With DFT-PBEsol, we obtain for a neutral Cl monovacancy in rhombohedral CuSr2O2Cl in R-3m (24 atoms/cell) a net spin moment of the cell of 1 μB and a largest spin moment on one atom of 0.012 μB.

With N12-SX, we obtain for a Ta substitutional on Ge in monoclinic Gd2GeO5 in P21/c (1 in every 4 substituted) (remark: doubtful) a net spin moment of the cell of 55.5 μB and a largest spin moment on one atom of 6.838 μB.

With BEEF-vdW, we obtain for a Se substitutional on Br (site 1 of 4) in orthorhombic cesium tetrabromothallate(III) in P212121 (dopant: Se, 3.12%) a net spin moment of the cell of 1.001 μB and a largest spin moment on one atom of 0.482 μB.

Calculations on Ga substituting for Ti in CsNaTiO3 in Cmcm (1 in 8) with r2SCAN+D3(BJ) yield a net spin moment of the cell of 1 μB and a largest spin moment on one atom of 0.767 μB.

With DFT (r2SCAN), we obtain for a Nb substitutional on Si in cubic perovskite strontium metasilicate (dopant: Nb, 12.5%) a net spin moment of the cell of 1 μB.

With DFT (r2SCAN), we obtain for a Rb substitutional on Cs in orthorhombic FeCsF4 in Pbcm (1 in every 4 substituted) (remark: not the ground state) a net spin moment of the cell of 20 μB and a largest spin moment on one atom of 4.294 μB.

Calculations on Ge substituting for Al (next to 4 P) in Al6P5As in C222 (4.17% Ge) with DFT (r2SCAN) (remark: doubtful) yield a net spin moment of the cell of 0.250 μB and a largest spin moment on one atom of 0.033 μB.

Calculations on a Si substitutional on P (site 2 of 2) in monoclinic Al3P2As in P21 (1 in every 16 substituted) with r2SCAN+D3(BJ)-ATM (remark: doubtful) yield a net spin moment of the cell of 0.250 μB and a largest spin moment on one atom of 0.059 μB.

Calculations on a Ru substitutional on Hf in CdI2-type hafnium disulfide (1 in every 9 substituted) with optB88-vdW yield a net spin moment of the cell of 2 μB and a largest spin moment on one atom of 1.175 μB.

Calculations on a H substitutional on O (site 3 of 4) in monoclinic barium tellurate in P21/c (1 in every 32 substituted) with DFT (r2SCAN) yield a net spin moment of the cell of 1 μB and a largest spin moment on one atom of 0.185 μB.

Calculations on a Na substitutional on Mg in alpha-magnesium sesquicarbide (1 in every 16 substituted) with DFT (r2SCAN) (remark: doubtful: the moment doesn't fit the electron count, so bands are partly filled on this k-mesh) yield a net spin moment of the cell of 0.778 μB and a largest spin moment on one atom of 0.049 μB.

With BEEF-vdW, we obtain for Te substituting for I in BaH4O2I2 in C2/c (1 in 8) a net spin moment of the cell of 0.999 μB and a largest spin moment on one atom of 0.390 μB.

With DFT (r2SCAN), we obtain for a Cl substitutional on S (site 3 of 3) in hexagonal AlNiY3S7 in P63 (1 in every 14 substituted) (remark: doubtful: two programs disagree under PBEsol) a net spin moment of the cell of 3 μB and a largest spin moment on one atom of 1.131 μB.

With hybrid DFT (HSE06), we obtain for a neutral P monovacancy (site 4 of 4) in rhombohedral Al4InP4Sb in R3m (40 atoms/cell) (remark: doubtful) a net spin moment of the cell of 0.500 μB and a largest spin moment on one atom of 0.095 μB.

Calculations on a neutral Cr interstitial in CrAlSe3 in Cmc21 (30-atom cell) with r2SCAN+rVV10 yield a net spin moment of the cell of 24 μB and a largest spin moment on one atom of 3.842 μB.

Calculations on an Al substitutional on Ta in M-yttrium tantalate (1 in every 4 substituted) with DFT (r2SCAN) yield a net spin moment of the cell of 2 μB and a largest spin moment on one atom of 0.673 μB.

With DFT-PBEsol, we obtain for a N substitutional on O (4-fold site) in rhombohedral HfLi2TeO6 in R3 (1 in every 24 substituted) a net spin moment of the cell of 1 μB and a largest spin moment on one atom of 0.649 μB.

Calculations on a Hf substitutional on Zn in kesterite ZnCu2GeTe4 (1 in every 4 substituted) with r2SCAN+rVV10 (remark: doubtful) yield a net spin moment of the cell of 0.390 μB and a largest spin moment on one atom of 0.162 μB.

With rVV10, we obtain for a Cu substitutional on Pb in rhombohedral Pb2BaC2O6F2 in R-3m (1 in every 8 substituted) a net spin moment of the cell of 1 μB and a largest spin moment on one atom of 0.573 μB.

Calculations on a Ti substitutional on Ga (site 2 of 4) in monoclinic Ga4CdP4S in Cm (1 in every 12 substituted) with PBEsol+SOC yield a net spin moment of the cell of 1 μB, a largest spin moment on one atom of 0.684 μB and a largest orbital moment on one atom, in size of 0.013 μB.

With DFT (r2SCAN), we obtain for a neutral Zn monovacancy (site 2 of 2) in monoclinic Zn3Rb2O4 in C2/c (36 atoms/cell) a net spin moment of the cell of 2 μB and a largest spin moment on one atom of 0.364 μB.

With DFT-PBEsol, we obtain for an O substitutional on P (site 5 of 5) in monoclinic Al3Ga2P5 in Cm (1 in every 15 substituted) (remark: doubtful: the moment doesn't fit the electron count, so bands are partly filled on this k-mesh) a net spin moment of the cell of 0.875 μB and a largest spin moment on one atom of 0.151 μB.

With rMS-RPBEl, we obtain for Ir substituting for W (site 2 of 2) in monoclinic WO3 in P21/c (1 in 8) (remark: doubtful) a net spin moment of the cell of 3.001 μB and a largest spin moment on one atom of 1.173 μB.

With DFT-PBEsol, we obtain for a B substitutional on C (6-fold site) in orthorhombic CsC in Pnma (1 in every 16 substituted) (remark: doubtful: the cell isn't fully relaxed) a net spin moment of the cell of 1 μB and a largest spin moment on one atom of 0.169 μB.

Calculations on a Mo substitutional on Pb in rock-salt lead telluride (1 in every 16 substituted) with mBJ yield a net spin moment of the cell of 4 μB and a largest spin moment on one atom of 3.043 μB.

Calculations on S substituting for Br (next to 2 Bi) in Cs3Bi2Br9 in P-3m1 (1 in 18) with WC yield a net spin moment of the cell of 1 μB and a largest spin moment on one atom of 0.304 μB.

Calculations on neutral antisite Pb on the Co sublattice in trigonal Co2PbF6 in P-31m (27 atoms/cell) with hybrid DFT (HSE06) yield a net spin moment of the cell of 15 μB and a largest spin moment on one atom of 2.764 μB.

With B3PW91, we obtain for a P substitutional on O (site 2 of 4) in monoclinic monocalcium aluminate in P21/m (dopant: P, 12.5%) (remark: doubtful) a net spin moment of the cell of 0.333 μB and a largest spin moment on one atom of 0.115 μB.

Calculations on a Sr substitutional on Ac in orthorhombic ScAcO3 in Imma (1 in every 8 substituted) with DFT (LDA) (remark: doubtful: the moment doesn't fit the electron count, so bands are partly filled on this k-mesh) yield a net spin moment of the cell of 0.762 μB and a largest spin moment on one atom of 0.046 μB.

With DFT (r2SCAN), we obtain for Y substituting for Ag in chalcopyrite AgAlS2 in I-42d (1 in 10) (remark: doubtful: the moment doesn't fit the electron count, so bands are partly filled on this k-mesh) a net spin moment of the cell of 1.431 μB and a largest spin moment on one atom of 0.442 μB.

Calculations on an Ir substitutional on vanadium in orthorhombic nickel orthovanadate in Cmce (1 in every 4 substituted) with DFT (r2SCAN) yield a net spin moment of the cell of 12 μB and a largest spin moment on one atom of 1.633 μB.

With DFT-PBEsol, we obtain for a Ti substitutional on Sr (10-fold site) in palmierite-type strontium orthovanadate (1 in every 6 substituted) a net spin moment of the cell of 2 μB and a largest spin moment on one atom of 0.868 μB.